Task: estimate the mBJ result for B9C3N8 in R-3m, no. 166.
Answer: calculated excess of the least direct gap over the band gap in mBJ 0.19 eV

Task: estimate the mBJ result for CuCo2InS4 in I-42m, no. 121.
Answer: calculated excess of the least direct gap over the band gap in mBJ 0.18 eV

Task: estimate the mBJ result for Ti5Fe2Ru8Sn2Si3 in C2/m.
Answer: calculated excess of the least direct gap over the band gap in mBJ 0.11 eV

Q: What does mBJ give for Ba4Pd2HfO8 in Immm, no. 71?
A: The calculated excess of the least direct gap over the band gap in mBJ is 0.39 eV.

Q: What does mBJ give for Cd5(SH)S4Cl in Pmn2_1, no. 31?
A: The calculated excess of the least direct gap over the band gap in mBJ is 0.00 eV.